First-principles data

amorphous In-Ga-O with In:Ga = 1:2, O atom (bonded to 3 Ga; to 1 In and 2 Ga without the defect; 2.62 Å from the defect) at interstitial H (charge -1; as a hydroxyl; nearest metals Ga at 2.4 Å, Ga at 2.6 Å, In at 2.7 Å, Ga at 2.9 Å and In at 2.9 Å)
functional: LAK on r2SCAN geometries
remark: such values missed their lab check; a learned potential made the glass; metals trap two of the electrons, and in HSE06 such forms are almost never as stable as charge +1; includes a lasting rearrangement of the glass
nuclear quadrupole coupling constant C_Q of ¹⁷O: 4.13 MHz

amorphous In-Ga-O with In:Ga = 1:1, O atom (neighbours Ga at 1.82 Å (which has 5 O), In at 2.19 Å (5 O), In at 2.23 Å (6 O), In at 2.58 Å (7 O); 2.36 Å from the defect) at an O vacancy with one H 2.4 Å away (charge -1; as H on metal; the missing O was bonded to 1 In and 2 Ga; the metals nearest to the vacant site are Ga at 1.3 Å, In at 1.9 Å, Ga at 2.2 Å, Ga at 3.6 Å and In at 3.6 Å)
functional: r²SCAN
remark: such values missed their lab check; a learned potential made the glass; metals trap two of the electrons, and in HSE06 such forms are almost never as stable as charge +1
nuclear quadrupole coupling constant C_Q of ¹⁷O: 2.29 MHz
quadrupolar asymmetry parameter ηQ: 0.42

amorphous indium gallium zinc oxide with an atomic ratio of In:Ga:Zn = 3:1:1, O atom (bonded to 3 In and 1 Zn; 3.39 Å from the defect) at interstitial H (charge -1; as a hydroxyl; nearest metals Zn at 2.5 Å, In at 2.6 Å, In at 2.6 Å, Ga at 2.6 Å and In at 2.9 Å)
functional: HSE06 on r2SCAN geometries
remark: such values missed their lab check; a learned potential made the glass; metals trap two of the electrons, and in HSE06 such forms are almost never as stable as charge +1; includes a lasting rearrangement of the glass
nuclear quadrupole coupling constant C_Q of ¹⁷O: 1.82 MHz

amorphous In-Ga-Zn oxide (In:Ga:Zn = 10:1:1), O atom (bonded to 4 In; 2.63 Å from the defect) at interstitial H (charge +1; as a hydroxyl; nearest metals In at 2.8 Å, In at 2.9 Å, In at 2.9 Å, In at 3.0 Å and In at 3.0 Å)
functional: r²SCAN
remark: such values missed their lab check; a learned potential made the glass; includes a lasting rearrangement of the glass
nuclear quadrupole coupling constant C_Q of ¹⁷O: 1.29 MHz
quadrupolar asymmetry parameter ηQ: 0.71

amorphous indium gallium zinc oxide with an atomic ratio of In:Ga:Zn = 2:1:2, O atom (bonded to 1 In, 1 Ga and 2 Zn at 1.88 to 2.23 Å), non-defective cell, melt-quench realization 5
functional: r2SCAN with semicore states
remark: such values missed their lab check; a learned potential made the glass
nuclear quadrupole coupling constant C_Q of ¹⁷O: -2.33 MHz

amorphous indium gallium zinc oxide with an atomic ratio of In:Ga:Zn = 3:2:1, O atom (bonded to 2 In and 1 Ga; 3.71 Å from the defect) at interstitial H (charge -1; as H on metal; nearest metals Zn at 1.7 Å, In at 1.8 Å, In at 2.6 Å, In at 3.3 Å and Ga at 3.7 Å)
functional: r²SCAN
remark: such values missed their lab check; a learned potential made the glass; usually not the lowest form at this charge
nuclear quadrupole coupling constant C_Q of ¹⁷O: 5.83 MHz
quadrupolar asymmetry parameter ηQ: 0.14

amorphous In-Zn-O with In:Zn = 1:2, O atom (bonded to 1 In and 3 Zn; 3.60 Å from the defect) at an O vacancy with one H 4.2 Å away (charge -1; as H on metal; the missing O was bonded to 2 In and 2 Zn; the metals nearest to the vacant site are In at 1.6 Å, Zn at 2.0 Å, Zn at 2.5 Å, In at 3.1 Å and Zn at 3.3 Å)
functional: LAK on r2SCAN geometries
remark: such values missed their lab check; a learned potential made the glass; it may ionize in a larger cell; metals trap two of the electrons, and in HSE06 such forms are almost never as stable as charge +1; the sign means little, as η is near 1
nuclear quadrupole coupling constant C_Q of ¹⁷O: 2.42 MHz

amorphous In-Zn-O with In:Zn = 1:3, O atom (bonded to 2 In and 2 Zn; 2.97 Å from the defect) at an O vacancy holding one H (charge -1; as H on metal; the missing O was bonded to 1 In and 3 Zn; nearest metals In at 1.5 Å, Zn at 1.8 Å, Zn at 1.9 Å, Zn at 2.2 Å and In at 3.3 Å)
functional: HSE06 on r2SCAN geometries
remark: such values missed their lab check; a learned potential made the glass; it may ionize in a larger cell; metals trap two of the electrons, and in HSE06 such forms are almost never as stable as charge +1
nuclear quadrupole coupling constant C_Q of ¹⁷O: 2.59 MHz

amorphous In-Ga-O with In:Ga = 1:5, O atom (bonded to 3 Ga; 3.77 Å from the defect) at interstitial H (charge -1; as H on metal; nearest metals Ga at 1.5 Å, In at 2.5 Å, Ga at 2.8 Å, Ga at 2.9 Å and Ga at 3.2 Å)
functional: r²SCAN
remark: such values missed their lab check; a learned potential made the glass; usually not the lowest form at this charge
nuclear quadrupole coupling constant C_Q of ¹⁷O: 5.67 MHz
quadrupolar asymmetry parameter ηQ: 0.54

amorphous indium gallium zinc oxide with an atomic ratio of In:Ga:Zn = 1:3:2, O atom (bonded to 3 Ga and 1 Zn; 2.96 Å from the defect) at an O vacancy with one H 2.6 Å away (charge -1; as H on metal; the missing O was bonded to 1 Ga and 3 Zn; the metals nearest to the vacant site are Ga at 1.5 Å, Zn at 1.7 Å, Zn at 1.8 Å, Zn at 3.0 Å and Ga at 3.3 Å)
functional: r²SCAN
remark: such values missed their lab check; a learned potential made the glass; metals trap two of the electrons, and in HSE06 such forms are almost never as stable as charge +1
nuclear quadrupole coupling constant C_Q of ¹⁷O: 3.00 MHz
quadrupolar asymmetry parameter ηQ: 0.59

amorphous indium gallium zinc oxide with an atomic ratio of In:Ga:Zn = 2:1:3, O atom (bonded to 1 In, 1 Ga and 2 Zn; to 2 In and 2 Zn without the defect; 3.79 Å from the defect) at an O vacancy (charge +2; the missing O was bonded to 1 In and 3 Zn; nearest metals Zn at 1.9 Å, Zn at 2.1 Å, In at 2.5 Å, Zn at 2.6 Å and Zn at 3.1 Å)
functional: r²SCAN
remark: such values missed their lab check; a learned potential made the glass
nuclear quadrupole coupling constant C_Q of ¹⁷O: -2.36 MHz
quadrupolar asymmetry parameter ηQ: 0.50

InGaZnO4 quenched into the amorphous state at 3 K ps⁻¹, O atom (bonded to 1 In, 1 Ga and 2 Zn; to 1 In and 2 Zn without the defect; 3.61 Å from the defect) at interstitial H (charge +1; as a hydroxyl; nearest metals Ga at 2.3 Å, Ga at 2.6 Å, In at 2.8 Å, Zn at 2.9 Å and In at 3.0 Å)
functional: LAK on r2SCAN geometries
remark: such values missed their lab check; a learned potential made the glass; includes a lasting rearrangement of the glass
nuclear quadrupole coupling constant C_Q of ¹⁷O: 2.14 MHz

amorphous In-Zn oxide (In:Zn = 1:1), O atom (bonded to 2 In and 1 Zn; 3.00 Å from the defect) at an O vacancy holding one H (charge +1; as H on metal; the missing O was bonded to 1 In and 3 Zn; nearest metals In at 1.8 Å, Zn at 2.1 Å, Zn at 2.3 Å, Zn at 3.1 Å and Zn at 3.3 Å)
functional: HSE06 on r2SCAN geometries
remark: such values missed their lab check; a learned potential made the glass; includes a lasting rearrangement of the glass
nuclear quadrupole coupling constant C_Q of ¹⁷O: 5.47 MHz

amorphous In-Zn-O with In:Zn = 5:1, O atom (bonded to 4 In; 3.02 Å from the defect) at an O vacancy holding one H (charge +1; as H on metal; the missing O was bonded to 4 In; nearest metals In at 2.1 Å, In at 2.2 Å, In at 2.2 Å, In at 2.4 Å and In at 3.8 Å)
functional: HSE06 on r2SCAN geometries
remark: such values missed their lab check; a learned potential made the glass; includes a lasting rearrangement of the glass
nuclear quadrupole coupling constant C_Q of ¹⁷O: 2.38 MHz

amorphous In-Ga-Zn oxide (In:Ga:Zn = 1:4:1), O atom (bonded to 1 In and 2 Ga; 2.74 Å from the defect) at an O vacancy holding two H (charge +2; as one H on metal and a hydroxyl; the missing O was bonded to 3 Ga and 1 Zn; nearest metals Ga at 1.8 Å, Ga at 2.0 Å, Ga at 2.4 Å, Zn at 2.7 Å and Ga at 3.5 Å)
functional: r²SCAN
remark: such values missed their lab check; a learned potential made the glass
nuclear quadrupole coupling constant C_Q of ¹⁷O: 3.82 MHz
quadrupolar asymmetry parameter ηQ: 0.82

amorphous Ga-Zn-O with Ga:Zn = 2:1, O atom (bonded to 2 Ga and 1 Zn; 2.79 Å from the defect) at an O vacancy holding one H (charge +1; as H on metal; the missing O was bonded to 2 Ga and 2 Zn; nearest metals Ga at 1.7 Å, Ga at 2.2 Å, Zn at 2.5 Å, Zn at 2.5 Å and Zn at 2.9 Å)
functional: LAK on r2SCAN geometries
remark: such values missed their lab check; a learned potential made the glass
nuclear quadrupole coupling constant C_Q of ¹⁷O: 4.76 MHz

amorphous In-Ga-Zn oxide (In:Ga:Zn = 1:2:1), O atom (bonded to 3 Ga at 1.82 to 1.98 Å), defect-free, quenched sample 8
functional: LAK on r2SCAN geometries
remark: such values missed their lab check; a learned potential made the glass
nuclear quadrupole coupling constant C_Q of ¹⁷O: -2.58 MHz

amorphous In-Ga-Zn oxide (In:Ga:Zn = 2:3:1), O atom (bonded to 1 In and 2 Ga; 2.48 Å from the defect) at an O vacancy (charge +2; the missing O was bonded to 2 In, 1 Ga and 1 Zn; nearest metals In at 2.0 Å, Zn at 2.0 Å, In at 2.4 Å, Ga at 2.6 Å and Ga at 3.6 Å)
functional: HSE06 on r2SCAN geometries
remark: such values missed their lab check; a learned potential made the glass
nuclear quadrupole coupling constant C_Q of ¹⁷O: 5.66 MHz

am-Ga2O3, O atom (bonded to 3 Ga; 2.82 Å from the defect) at interstitial H (charge +1; as a hydroxyl; nearest metals Ga at 2.4 Å, Ga at 2.7 Å, Ga at 3.1 Å, Ga at 3.3 Å and Ga at 3.3 Å)
functional: r²SCAN
remark: such values missed their lab check; a learned potential made the glass
nuclear quadrupole coupling constant C_Q of ¹⁷O: 6.26 MHz
quadrupolar asymmetry parameter ηQ: 0.55

amorphous In-Zn-O with In:Zn = 2:1, O atom (bonded to 3 In and 1 Zn; 3.25 Å from the defect) at an O vacancy holding one H (charge -1; as H on metal; the missing O was bonded to 2 In and 2 Zn; nearest metals Zn at 2.1 Å, Zn at 2.2 Å, In at 2.5 Å, In at 2.5 Å and In at 3.2 Å)
functional: LAK on r2SCAN geometries
remark: such values missed their lab check; a learned potential made the glass; the structure isn't a minimum in HSE06; it may ionize in a larger cell; metals trap two of the electrons, and in HSE06 such forms are almost never as stable as charge +1; includes a lasting rearrangement of the glass
nuclear quadrupole coupling constant C_Q of ¹⁷O: 1.82 MHz

amorphous Ga-Zn-O with Ga:Zn = 5:1, O atom (bonded to 3 Ga; 3.69 Å from the defect) at interstitial H (charge -1; as a hydroxyl; nearest metals Ga at 2.5 Å, Zn at 2.5 Å, Ga at 2.6 Å, Ga at 2.7 Å and Ga at 2.9 Å)
functional: LAK on r2SCAN geometries
remark: such values missed their lab check; a learned potential made the glass; metals trap two of the electrons
nuclear quadrupole coupling constant C_Q of ¹⁷O: 5.27 MHz

amorphous Ga-Zn-O with Ga:Zn = 1:5, O atom (bonded to 1 Ga and 3 Zn at 1.88 to 2.07 Å), non-defective cell, melt-quench realization 6
functional: LAK on r2SCAN geometries
remark: such values missed their lab check; a learned potential made the glass; the sign means little, as η is near 1
nuclear quadrupole coupling constant C_Q of ¹⁷O: 2.72 MHz

amorphous In-Ga-O with In:Ga = 3:1, O atom (bonded to 3 In and 1 Ga; 2.34 Å from the defect) at an O vacancy (charge +2; the missing O was bonded to 3 In and 1 Ga; nearest metals In at 2.1 Å, In at 2.2 Å, In at 2.6 Å, Ga at 2.6 Å and In at 3.6 Å)
functional: HSE06 on r2SCAN geometries
remark: such values missed their lab check; a learned potential made the glass
nuclear quadrupole coupling constant C_Q of ¹⁷O: 3.71 MHz

amorphous In-Ga-O with In:Ga = 2:1, O atom (bonded to 1 In and 2 Ga at 1.83 to 2.17 Å), non-defective cell, melt-quench realization 8
functional: r2SCAN with semicore states
remark: such values missed their lab check; a learned potential made the glass
nuclear quadrupole coupling constant C_Q of ¹⁷O: 6.28 MHz

amorphous indium gallium zinc oxide with an atomic ratio of In:Ga:Zn = 1:1:4, O atom (bonded to 2 In and 2 Zn; 3.40 Å from the defect) at an O vacancy holding two H (charge +2; as one H on metal and a hydroxyl; the missing O was bonded to 1 In, 1 Ga and 2 Zn; nearest metals Ga at 1.9 Å, Zn at 2.0 Å, In at 2.6 Å, Ga at 3.3 Å and Zn at 3.5 Å)
functional: LAK on r2SCAN geometries
remark: such values missed their lab check; a learned potential made the glass; the structure isn't a minimum in HSE06
nuclear quadrupole coupling constant C_Q of ¹⁷O: 2.60 MHz

amorphous In-Zn-O with In:Zn = 1:5, O atom (bonded to 1 In and 3 Zn; 3.77 Å from the defect) at interstitial H (charge -1; as a hydroxyl; nearest metals Zn at 2.3 Å, Zn at 2.3 Å, Zn at 2.5 Å, Zn at 2.5 Å and In at 2.6 Å)
functional: r²SCAN
remark: such values missed their lab check; a learned potential made the glass; it may ionize in a larger cell; metals trap two of the electrons, and in HSE06 such forms are almost never as stable as charge +1
nuclear quadrupole coupling constant C_Q of ¹⁷O: -1.14 MHz
quadrupolar asymmetry parameter ηQ: 0.69

amorphous indium gallium zinc oxide with an atomic ratio of In:Ga:Zn = 5:1:6, O atom (bonded to 3 In and 1 Zn; 2.51 Å from the defect) at an O vacancy (charge +2; the missing O was bonded to 3 In; nearest metals In at 2.1 Å, In at 2.3 Å, In at 2.4 Å, In at 3.0 Å and In at 3.2 Å)
functional: HSE06 on r2SCAN geometries
remark: such values missed their lab check; a learned potential made the glass
nuclear quadrupole coupling constant C_Q of ¹⁷O: 2.15 MHz

amorphous Ga-Zn-O with Ga:Zn = 1:2, O atom (bonded to 1 Ga and 3 Zn; 3.89 Å from the defect) at an O vacancy (charge +2; the missing O was bonded to 1 Ga and 3 Zn; nearest metals Zn at 2.5 Å, Zn at 2.7 Å, Zn at 2.8 Å, Zn at 2.9 Å and Ga at 3.0 Å)
functional: r²SCAN
remark: such values missed their lab check; a learned potential made the glass; includes a lasting rearrangement of the glass
nuclear quadrupole coupling constant C_Q of ¹⁷O: -3.49 MHz
quadrupolar asymmetry parameter ηQ: 0.56

amorphous Ga-Zn-O with Ga:Zn = 1:1, O atom (bonded to 1 Ga and 2 Zn; 3.65 Å from the defect) at interstitial H (charge +1; as a hydroxyl; nearest metals Zn at 2.3 Å, Zn at 2.3 Å, Ga at 2.4 Å, Zn at 2.5 Å and Ga at 3.0 Å)
functional: HSE06 on r2SCAN geometries
remark: such values missed their lab check; a learned potential made the glass
nuclear quadrupole coupling constant C_Q of ¹⁷O: 6.31 MHz

amorphous In-Ga-Zn oxide (In:Ga:Zn = 4:1:1), O atom (bonded to 3 In and 1 Zn; 3.84 Å from the defect) at an O vacancy holding one H (charge +1; as H on metal; the missing O was bonded to 3 In; nearest metals In at 2.1 Å, In at 2.2 Å, In at 2.9 Å, In at 3.7 Å and In at 3.7 Å)
functional: r²SCAN
remark: such values missed their lab check; a learned potential made the glass
nuclear quadrupole coupling constant C_Q of ¹⁷O: -1.33 MHz
quadrupolar asymmetry parameter ηQ: 0.11

amorphous indium gallium zinc oxide with an atomic ratio of In:Ga:Zn = 5:1:3, O atom (bonded to 2 In and 2 Zn at 2.03 to 2.32 Å), non-defective cell, melt-quench realization 5
functional: LAK on r2SCAN geometries
remark: such values missed their lab check; a learned potential made the glass
nuclear quadrupole coupling constant C_Q of ¹⁷O: 4.15 MHz